When In5N3As2 (space group #5) is calculated with PET-OMat-S (machine-learned potential), the lowest zone-center optical phonon frequency (negative if imaginary) is 70.48 cm^-1.

We ran EAM (force field) on L12 TiAl3 (space group Pm-3m) (-3% uniaxial strain along [110]) and found that its lowest zone-center optical phonon frequency (negative if imaginary) is 221.5 cm^-1.